With r2SCAN+U, we obtain for SrCoRuO5 [C2/c] a net magnetic moment μ of 0.12 μB/atom.

Calculations on rhombohedral CsCdCo2Br8 [No. 148] with r2SCAN+U+rVV10 yield a net magnetic moment μ of 0.00 μB/atom.

Calculations on trigonal U2N2Se [No. 164] with DFT (r2SCAN) yield a net magnetic moment μ of 0.00 μB/atom.

Calculations on Fe4Pd15Ag [P4/mmm] with DFT (r2SCAN) yield a net magnetic moment μ of 0.92 μB/atom.

Calculations on rhombohedral Cs4Th3PuS8 [No. 166] with r2SCAN+rVV10 yield a net magnetic moment μ of 0.00 μB/atom.

Calculations on Cs2K4Fe2O5 [C2/m] with r2SCAN+U yield a net magnetic moment μ of 0.00 μB/atom.

With r2SCAN+rVV10, we obtain for rhombohedral Ba2Pt2Al [No. 166] a net magnetic moment μ of 0.14 μB/atom.

Calculations on tetragonal K2SrFeO4 [No. 82] with r2SCAN+U yield a net magnetic moment μ of 0.00 μB/atom.

With DFT (r2SCAN), we obtain for χ-WCo3 a net magnetic moment μ of 0.00 μB/atom.

With r2SCAN+rVV10, we obtain for monoclinic RbMnCrSe3 [No. 11] a net magnetic moment μ of 0.00 μB/atom.

With r2SCAN+U, we obtain for tetragonal Ba3LaTi4O12 [No. 123] a net magnetic moment μ of 0.05 μB/atom.

Calculations on Rb2NaTiCl6 [Immm] with r2SCAN+U+rVV10 yield a net magnetic moment μ of 0.10 μB/atom.

With r2SCAN+rVV10, we obtain for TlNpCl6 [P-31c] a net magnetic moment μ of 0.25 μB/atom.

With DFT (r2SCAN), we obtain for orthorhombic NpAm2N4 [No. 55] a net magnetic moment μ of 0.00 μB/atom.

Calculations on monoclinic Na2LaNpS4 [No. 10] with DFT (r2SCAN) yield a net magnetic moment μ of 0.00 μB/atom.

Calculations on trigonal Sc2Mg [No. 164] with DFT (r2SCAN) yield a net magnetic moment μ of 0.43 μB/atom.

With DFT (r2SCAN), we obtain for cubic Am2Hf2O7 [No. 227] a net magnetic moment μ of 1.09 μB/atom.

Calculations on monoclinic K3PaV2S6 [No. 12] with DFT (r2SCAN) yield a net magnetic moment μ of 0.00 μB/atom.

Calculations on hexagonal Nb4H3Se2S6 [No. 187] with r2SCAN+rVV10 yield a net magnetic moment μ of 0.00 μB/atom.

With DFT (r2SCAN), we obtain for cubic CoMn5S8 [No. 216] a net magnetic moment μ of 0.57 μB/atom.

With r2SCAN+U+rVV10, we obtain for K2SrMnBr6 [P21/c] a net magnetic moment μ of 0.00 μB/atom.

Calculations on cubic Rb2LiAgF6 [No. 225] with DFT (r2SCAN) yield a net magnetic moment μ of 0.00 μB/atom.

With DFT (r2SCAN), we obtain for orthorhombic MnRh2Al8 [No. 71] a net magnetic moment μ of 0.00 μB/atom.

Calculations on rhombohedral Pu2TeF4 [No. 166] with r2SCAN+U yield a net magnetic moment μ of 0.00 μB/atom.